DFT results

## gas-phase reaction SiH3(SMe) → SiH2 + MeSH
r²SCAN-D4//PBE0-D3(BJ) results
remark: not checked against measurements
ΔH_rxn at 298 K: 298.8 kJ/mol

## MoF₆ + SiH₃ → MoF₅ + SiH₃F (abstraction, gas phase)
CCSD(T)//ωB97X-D3(BJ) results
remark: the same calculation in ωB97M-V missed its lab check on transition metals' reaction enthalpies
ΔrH(298 K): -274.7 kJ/mol